[HISS] YAgS2 (P3m1, trigonal), (11-20)-oriented surface, 4.0 Å thick film: electron affinity (EA) = 2.9 eV
[MACE-MPA-0 (machine-learned potential)] Sc4Pt2AgCu (R-3m, rhombohedral), neutral copper monovacancy, 32-atom cell, μi = μi(pure element): defect formation enthalpy ΔHf = 0.6 eV
[MS0] AgCu4Bi (F-43m), Ni substituting for Cu, 1 in 16: density of electronic states g(E) within roughly 0.4 eV on either side of the Fermi level = 0.339 states/eV per atom
[SevenNet-0 (machine-learned potential)] Ti3Fe8Al (P3m1, trigonal), neutral aluminum-on-iron antisite (site 2 of 4), 36-atom cell, μi = μi(pure element): defect formation enthalpy ΔHf = -0.2 eV
[r2SCAN+D3(BJ)] InAlBSb3 (Imm2), (010) surface, 8.3 Å film: work function Φ = 4.4 eV
[HISS+SOC] Hf3ZrSe6Te2 (Cm, monoclinic): calculated minimum vertical band gap = 0.479 eV
[r²SCAN] ordered CaS0.8Se0.2 (C2/m, monoclinic), (010)-oriented surface, 8.0 Å thick film: specific surface energy = 1.0 J m⁻²
[HSE12s] Sc4Ir3 (R-3m): density of electronic states g(E) within roughly 0.2 eV on either side of the Fermi level = 0.574 states/eV per atom
[BEEF-vdW] In4GaP4Sb (Imm2), (100) surface, 8.4 Å film: calculated band gap = 0.6 eV
[GGA-PBEsol] Au13Cu2 (P-1, triclinic), (110)-oriented surface, 7.9 Å thick film: work function Φ = 5.1 eV
[r²SCAN] Cs2MnF2Cl4 (I4/mmm, tetragonal), (100)-oriented surface, 10.3 Å thick film: net spin moment = 0.3 μB/atom
[HSEsol] HfAu5 (C2/m, monoclinic), neutral gold monovacancy (site 3 of 3), 36-atom supercell: density of electronic states g(E) within roughly 0.4 eV on either side of the Fermi level = 0.358 states/eV per atom
[LDA] ScV2 (I4/mmm), (110) surface, 11.2 Å film: density of electronic states g(E) within roughly 0.2 eV on either side of the Fermi level = 1.312 states/eV per atom
[r2SCAN+SOC] Ta3Sn (Pm-3n): density of electronic states g(E) within roughly 0.4 eV on either side of the Fermi level = 0.950 states/eV per atom
[r²SCAN] In4Ga4As3Sb5 (Cm, monoclinic): a-axis lattice constant = 17.43 Å, length of lattice vector b = 8.723 Å, cell parameter along the c axis = 6.199 Å, conventional unit cell angle β = 90.01 degrees
[HSE] In3P2As (P1, triclinic): calculated widest DOS gap near the Fermi level EF = 1.011 eV, calculated electronic gap between occupied and empty levels = 1.011 eV
[GGA-PBEsol] ZnMoF6 (R-3, rhombohedral), (11-20)-oriented surface, 13.0 Å thick film: maximum local spin moment = 1.405 μ_B
[HSEsol] Li2Ba2ThS5 (C2/m, monoclinic), (100)-oriented surface, 12.0 Å thick film: electron affinity (EA) = 2.6 eV
[r²SCAN] Li2CaThTe4 (P2/m, monoclinic): a-axis lattice constant = 7.507 Å, length of lattice vector b = 4.490 Å, cell parameter along the c axis = 7.676 Å
[HSE06+D3(BJ)] 2H-tungsten diselenide (P6_3/mmc, hexagonal): calculated widest DOS gap near the Fermi level EF = 1.484 eV, calculated electronic gap between occupied and empty levels = 1.484 eV [experiment: band gap = 1.2 eV (n-type)]
[HSE] YCu2Zn (Pnma, orthorhombic), neutral copper monovacancy (9-fold site), 32-atom supercell: density of electronic states g(E) within roughly 0.4 eV on either side of the Fermi level = 0.434 states/eV per atom
[HSE] rubidium silver bismuth chloride (I4/m, tetragonal), (100)-oriented surface, 3.7 Å thick film: ionization energy = 6.2 eV
[OFR2] Ta2NbCN2 (P3m1, trigonal) (remark: doubtful: it includes the strain energy of another functional's geometry): ΔHf = -1.1 eV atom⁻¹
[HSE] half-Heusler TiIrAs: a-axis lattice constant = 5.873 Å, density = 10.33 g/cm3, average nearest-neighbor distance = 2.543 Å, mean separation ⟨d⟩ between iridium and its 8 closest neighbors = 2.543 Å
[SOGGA] Ir2Pt2Ni (C2/m): net spin moment = 0.1 μB/atom
[MS-PBEl] Sc8As4S3 (C2/m, monoclinic), titanium substituting for scandium (next to 2 As and 3 S), 1 in every 16 substituted: density of electronic states g(E) within roughly 0.4 eV on either side of the Fermi level = 0.415 states/eV per atom
[TM] BaFe2Se4 (I4/m, tetragonal) (remark: not the ground state; doubtful): density of electronic states g(E) within roughly 0.4 eV on either side of the Fermi level = 0.863 states/eV per atom
[r²SCAN] BaScAuS3 (Cmcm, orthorhombic): CBM effective mass = 1.05 m_0
[MACE-MPA-0 (machine-learned potential)] NbWAl6 (C2/m), neutral Al vacancy (next to 8 Al, 2 Nb and 2 W), 24-atom cell, from the pure elements: defect formation enthalpy ΔHf = 1.8 eV
[r2SCAN+SOC] Nb3MoAl4 (I4mm): density of electronic states g(E) within roughly 0.4 eV on either side of the Fermi level = 0.651 states/eV per atom, formation energy referenced to the P4/nmm phases of MoAl and NbAl = 6.771 meV/atom
[r²SCAN] AuInSn (F-43m, cubic), (110)-oriented surface, 7.0 Å thick film: specific surface energy = 0.6 J m⁻²
[HSE] Cs4BaCaCl4IBr3 (Amm2, orthorhombic): CBM effective mass = 0.39 m_0